First-principles data

Formula & Space group & Method & Remark & E$_{form}$ [eV/atom] \\
\hline
Sr2MnTaO6 & Fm-3m & WC & doubtful: it includes the strain energy of another functional's geometry & -2.78 \\
BaPtSi & P213 & rSCAN & doubtful: it includes the strain energy of another functional's geometry & -1.05 \\
BaRh$_2$Ge$_2$ & I4/mmm, No. 139 & GGA-PBEsol & - & -0.77 \\
W$_2$TaSe$_6$ & Cm, No. 8 & mBEEF & doubtful: it includes the strain energy of another functional's geometry & -0.54 \\